Within RPBE on r2SCAN geometries, vacancy-assisted Be migration in ScAl (#221) (replacing scandium, with a scandium-site vacancy as its partner) (remark: not checked against measurements; may not be converged with the cell's size) is found to have an impurity–vacancy binding energy (positive if attractive) of 0.18 eV.

Vacancy-assisted Ge migration in dipalladium silicide (Pd2Si) (#189) (replacing palladium, with a palladium-site vacancy as its partner) was studied in optB86b-vdW on r2SCAN geometries (remark: not checked against measurements; the host rearranges differently round the pair and the lone vacancy), where its impurity–vacancy binding energy (positive if attractive) equals 0.41 eV.